DFT results

| compound | symmetry | system | functional | remark | result |
|---|---|---|---|---|---|
| tetragonal Cr3 Mn1 Te4 | P-42m, tetragonal | - | r²SCAN | - | density of states within about 0.2 eV of the Fermi level 0.858 states/eV per atom; spin polarisation near the Fermi level 13.62 %; largest spin moment on one atom 4.180 μB; orbital moment of the most magnetic element 0.021 μB |
| tetragonal Ga4 Pb1 Sr2 Zn3 | P-4m2, tetragonal | - | rSCAN | - | density of states within about 0.2 eV of the Fermi level 0.323 states/eV per atom |
| rhombohedral Ca1 H4 Ti1 | R-3m, rhombohedral | in the SrTiH4 lattice | r²SCAN | - | density of states within about 0.2 eV of the Fermi level 0.335 states/eV per atom; shear modulus (Hill average) 43.53 GPa; Young's modulus (Hill average) 100.6 GPa; elastic constant C11 99.69 GPa; elastic constant C12 28.11 GPa; elastic constant C13 15.73 GPa |
| orthorhombic Mo6 Nb1 | Fmmm, orthorhombic | - | HSE06 | - | density of states within about 0.2 eV of the Fermi level 0.419 states/eV per atom |
| orthorhombic Ir2 Ta3 V1 | Fmm2, orthorhombic | in the Ta3VCo2 lattice | r²SCAN | - | density of states within about 0.2 eV of the Fermi level 0.658 states/eV per atom |
| trigonal Co2 La6 Mn1 | P-31m, trigonal | - | r²SCAN | doubtful | density of states within about 0.2 eV of the Fermi level 0.872 states/eV per atom |
| D022 NbAl3 | I4/mmm, tetragonal | - | LDA | - | density of states within about 0.2 eV of the Fermi level 0.160 states/eV per atom; mean Fermi velocity 2.914 10⁵ m/s |
| Hf2VSe3Te3 | P3m1 | - | rev-vdW-DF2 | - | density of states within about 0.2 eV of the Fermi level 0.447 states/eV per atom; spin polarisation near the Fermi level 53.17 %; largest spin moment on one atom 1.343 μB |
| hexagonal N1 Ni3 | P6322, hexagonal | uniaxial strain ∥ [1-100]: +0.5% | r²SCAN | - | density of states within about 0.2 eV of the Fermi level 0.569 states/eV per atom; energy relative to the unstrained cell 0.143 meV/atom; uniaxial stress, positive in tension 0.951 GPa |
| monoclinic Br4 K1 O1 Os1 | C2/m, monoclinic | uniaxial strain ∥ [001]: -2.4% | vdW-DF-cx | - | density of states within about 0.2 eV of the Fermi level 0.896 states/eV per atom |
| tetragonal Co1 Si2 V5 | P-4m2, tetragonal | - | r²SCAN | - | density of states within about 0.2 eV of the Fermi level 0.723 states/eV per atom |
| Pd2In3 | P63/mmc | - | rMS-RPBEl | doubtful | density of states within about 0.2 eV of the Fermi level 0.434 states/eV per atom |
| hexagonal Au1 Ba1 P1 | P-6m2, hexagonal | ε = +1.5% along [0001], all other strain components zero | HLE17 | - | density of states within about 0.2 eV of the Fermi level 0.033 states/eV per atom |
| monoclinic Al4 Co3 Cu1 | P2/m, monoclinic | uniaxial strain ∥ [001]: +2.4% | PBEsol | - | density of states within about 0.2 eV of the Fermi level 0.556 states/eV per atom; energy relative to the unstrained cell 4.945 meV/atom; uniaxial stress, positive in tension 5.713 GPa |
| 2H-NbS2 | - | - | GFN1-xTB (tight binding) | doubtful: it relaxed to a cell whose proportions differ from the given one's by over 8% | density of states within about 0.2 eV of the Fermi level 1.461 states/eV per atom; energy relative to the R3m structure 13.82 meV/atom |
| Mo3CoPt2Ni2 | Pmmm | - | PBEsol | - | density of states within about 0.2 eV of the Fermi level 1.082 states/eV per atom; spin polarisation near the Fermi level 0.05 %; largest spin moment on one atom 0.233 μB |